First-principles data

cubic WZn$_{6}$O$_{8}$ (Fm$\bar{3}$m); r²SCAN (remark: doubtful); longitudinal speed of sound in a polycrystal: 5.133 km/s; transverse speed of sound in a polycrystal: 2.514 km/s; elastic Debye temperature: 379.9 K